Computed values

Formula & System & Theory & Result \\
\hline
gaseous SnEtCl3 & name: trichloro(ethyl)tin & ωB97M-V//ωB97X-D3(BJ) & Cl 3p character of the excess-electron orbital in the relaxed anion 39 %; Sn 5s character of the excess-electron orbital in the relaxed anion 30 %; Sn 5p character of the excess-electron orbital in the relaxed anion 21 %; C 2p character of the excess-electron orbital in the relaxed anion 5 %; √⟨r²⟩ of the excess-electron orbital at the anion's equilibrium structure 2.3 Å \\
gaseous SnCl3(SMe) & name: trichloro(methanethiolato)tin & ωB97M-V//ωB97X-D3(BJ) & Cl 3p character of the excess-electron orbital in the relaxed anion 39 %; Sn 5s character of the excess-electron orbital in the relaxed anion 31 %; Sn 5p character of the excess-electron orbital in the relaxed anion 17 %; S 3p character of the excess-electron orbital in the relaxed anion 8 %; √⟨r²⟩ of the excess-electron orbital at the anion's equilibrium structure 2.3 Å \\
gaseous SiCl3(OSiMe3) & name: trichloro(trimethylsiloxy)silane & ωB97M-V//ωB97X-D3(BJ) & Cl 3p character of the excess-electron orbital in the relaxed anion 38 %; Si 3s character of the excess-electron orbital in the relaxed anion 29 %; Si 3p character of the excess-electron orbital in the relaxed anion 25 %; contribution from outside the free atoms' occupied shells to the extra electron's orbital in the optimised anion 4 %; √⟨r²⟩ of the excess-electron orbital at the anion's equilibrium structure 2.1 Å \\
gaseous SiCl3(NiPr2) & name: trichloro(diisopropylamino)silane & ωB97M-V//ωB97X-D3(BJ) & Cl 3p character of the excess-electron orbital in the relaxed anion 35 %; Si 3s character of the excess-electron orbital in the relaxed anion 27 %; Si 3p character of the excess-electron orbital in the relaxed anion 26 %; contribution from outside the free atoms' occupied shells to the extra electron's orbital in the optimised anion 5 %; √⟨r²⟩ of the excess-electron orbital at the anion's equilibrium structure 2.1 Å \\
gaseous GeCl3(NH2) & name: aminotrichlorogermane & ωB97M-V//ωB97X-D3(BJ) & Cl 3p character of the excess-electron orbital in the relaxed anion 45 %; Ge 4s character of the excess-electron orbital in the relaxed anion 28 %; Ge 4p character of the excess-electron orbital in the relaxed anion 18 %; √⟨r²⟩ of the excess-electron orbital at the anion's equilibrium structure 2.2 Å \\
gaseous SiCl3(NMe2) & name: trichloro(dimethylamino)silane & ωB97M-V//ωB97X-D3(BJ) & Cl 3p character of the excess-electron orbital in the relaxed anion 35 %; Si 3s character of the excess-electron orbital in the relaxed anion 26 %; Si 3p character of the excess-electron orbital in the relaxed anion 26 %; contribution from outside the free atoms' occupied shells to the extra electron's orbital in the optimised anion 4 %; √⟨r²⟩ of the excess-electron orbital at the anion's equilibrium structure 2.1 Å \\
gaseous CF2Cl & name: chlorodifluoromethyl radical & ωB97M-V//ωB97X-D3(BJ) & Cl 3p character of the excess-electron orbital in the relaxed anion 31 %; C 2p character of the excess-electron orbital in the relaxed anion 28 %; C 2s character of the excess-electron orbital in the relaxed anion 23 %; F 2p character of the excess-electron orbital in the relaxed anion 14 %; √⟨r²⟩ of the excess-electron orbital at the anion's equilibrium structure 1.7 Å \\
gaseous SiCl3(SH) & name: trichloro(sulfanyl)silane & ωB97M-V//ωB97X-D3(BJ) & Cl 3p character of the excess-electron orbital in the relaxed anion 36 %; Si 3s character of the excess-electron orbital in the relaxed anion 28 %; Si 3p character of the excess-electron orbital in the relaxed anion 24 %; S 3p character of the excess-electron orbital in the relaxed anion 6 %; contribution from outside the free atoms' occupied shells to the extra electron's orbital in the optimised anion 5 %; √⟨r²⟩ of the excess-electron orbital at the anion's equilibrium structure 2.1 Å \\